1. UHg2 (#191): LDA net moment 1.02 μB per atom
2. RhCoHgAl (F-43m): GGA-PBEsol net moment 0.05 μB per atom
3. UCuGa (#194): PBEsol+SOC (remark: doubtful) net moment 0.00 μB per atom
4. EuFe2P2 (#139), (101) face, 7.1 Å thin film: GGA-PBEsol net moment 1.50 μB per atom
5. Pt4PdNi5 (P4/mmm): HSE06 net moment 0.74 μB per atom
6. SmCuPb (Cmc21): GGA-PBEsol net moment 1.85 μB per atom
7. CoPdCuSn (#156), (11-20) face, 7.8 Å thin film: HSE06 net moment 0.48 μB per atom
8. SmRh2B2C (#139), (100) face, 3.8 Å thin film: PBEsol+U net moment 0.98 μB per atom
9. Mn3CoFe6Ni6 (#107): HSE06 net moment 2.24 μB per atom
10. NdBiSbO4I (I4/mmm): PBEsol+SOC net moment 0.36 μB per atom
11. TiAu2 (#139), (101) face, 15.8 Å thin film: HSE06 net moment 0.39 μB per atom
12. Fe6Co2N (I4/mmm): GGA-PBEsol net moment 1.84 μB per atom